Simulation summary

The Co_Zn defect (6-fold site) in Ti3Zn3N (Fd-3m) (1/12 substitution) was studied in r²SCAN+rVV10, where its substitutional energy equals 0.47 eV.
The As_Se defect (next to 3 Ta) in TaMoS3Se (P3m1) (1/6 substitution) was studied in r²SCAN+D3(BJ)-ATM, where its substitutional energy equals 1.84 eV.
Within GGA-PBEsol, Al substituting for Si in ZnTiSiO5 (Cc) (1 in 4) is found to have a substitutional energy of 2.47 eV.
Within PET-MAD-S 1.6 (machine-learned potential), Ga substituting for Ge (site 1 of 3) in Sn2Ge3S2Se3 (Cm) (1 in 9) is found to have a substitutional energy of -0.61 eV.
The Sb_As defect in Pd2AsTe (P21/c) (1/8 substitution) was studied in r²SCAN, where its substitutional energy equals -0.16 eV.
Within HSE, the Mo_Ti defect in B2 TiRu (1/16 substitution) (remark: doubtful) is found to have a substitutional energy of 2.73 eV.
Within MS-B86bl, Sn substituting for In in La3Ir8In (R3m) (1 in 4) (remark: doubtful: it includes the strain energy of another functional's geometry) is found to have a substitutional energy of 0.11 eV.
Within GGA-PBEsol, the S_Se defect in Au3VSe4 (P-43m) (1/16 substitution) is found to have a substitutional energy of -0.17 eV.